cubic TbMg(110) grown on tetragonal InGaSb₂(100) [zincblende (110)]
functional: r2SCAN+rVV10
shortest distance across: 2.76 Å
interface dipole: -0.72 eV

hexagonal Ho(0001) grown on cubic SrSe(100)
functional: r2SCAN+rVV10
shortest distance across: 3.08 Å
interface dipole: 1.19 eV